DFT results

Crystal	Symmetry	System	Functional	Result
monoclinic Cs3La3Si2I4	Cc, #9	Hf atom occupying a La lattice site (Hf(La)) (site 1 of 3), 1 of 6 replaced	hybrid DFT (HSE06)	calculated energy gap between occupied and unoccupied states 0.649 eV; total spin moment per cell 1 Bohr magnetons; maximum local spin moment 0.226 Bohr magnetons
Ge13Si	R3m	neutral Ge vacancy (site 4 of 13), 42-atom cell	DFT (r2SCAN)	calculated energy gap between occupied and unoccupied states 0.000 eV
orthorhombic Li4MoCrO8	Amm2, #38	neutral Cr-on-Li antisite (Cr(Li)) (site 2 of 3), 28 atoms per supercell	PBE+U	calculated energy gap between occupied and unoccupied states 0.023 eV
orthorhombic Ga4P3N	Amm2, #38	neutral N vacancy (V(N)), 32 atoms per supercell	DFT (PBE)	calculated energy gap between occupied and unoccupied states 0.000 eV
triclinic BiSbSeTe2	P1, #1	Pb atom occupying a Bi lattice site (Pb(Bi)) (next to 1 Se and 5 Te), 1 of 6 replaced	DFT (r2SCAN)	calculated energy gap between occupied and unoccupied states 0.000 eV
cubic YNiSb	F-43m, #216	neutral Ni-on-Sb antisite (Ni(Sb)), 24 atoms per supercell	DFT (PBEsol)	calculated energy gap between occupied and unoccupied states 0.000 eV
trigonal TlAlPAs	P3m1, #156	Sn atom occupying an As lattice site (Sn(As)) (next to 1 Al and 3 Tl), 12.5% Sn-doped	hybrid DFT (HSE06)	calculated energy gap between occupied and unoccupied states 0.000 eV
trigonal ordered GaTe0.25Se0.5S0.25	P3m1, #156	neutral Ga-on-S antisite (Ga(S)), 32 atoms per supercell	PBE+D3(BJ)	calculated energy gap between occupied and unoccupied states 0.000 eV
triclinic BiSb5Te9	P1, #1	-	optB86b-vdW	calculated energy gap between occupied and unoccupied states 0.174 eV
monoclinic BaGaGeH	Cm, #8	(11-20) biaxial strain, ε_∥ = +4.5%	r2SCAN+D3(BJ)	calculated energy gap between occupied and unoccupied states 0.128 eV
orthorhombic ordered Sn0.25Si0.75	Cmcm, #63	neutral Si vacancy (V(Si)) (next to 2 Si and 2 Sn), 32 atoms per supercell	DFT (PBEsol)	calculated energy gap between occupied and unoccupied states 0.000 eV
rhombohedral diantimony tritelluride	R-3m, #166	-	DFT (LDA)	calculated energy gap between occupied and unoccupied states 0.097 eV